- Zr2CoBi in P21/m: DFT (r2SCAN) 11 component of the elastic stiffness tensor in Voigt notation 182 GPa, 12 component of the elastic stiffness tensor in Voigt notation 56.9 GPa, 13 component of the elastic stiffness tensor in Voigt notation 73.0 GPa, 22 component of the elastic stiffness tensor in Voigt notation 162 GPa, 23 component of the elastic stiffness tensor in Voigt notation 87.8 GPa, 33 component of the elastic stiffness tensor in Voigt notation 162 GPa
- VNi2Pd in I4/mmm: DFT (r2SCAN) 11 component of the elastic stiffness tensor in Voigt notation 279 GPa, 12 component of the elastic stiffness tensor in Voigt notation 197 GPa, 13 component of the elastic stiffness tensor in Voigt notation 170 GPa, 33 component of the elastic stiffness tensor in Voigt notation 297 GPa, 44 component of the elastic stiffness tensor in Voigt notation 129 GPa, 66 component of the elastic stiffness tensor in Voigt notation 124 GPa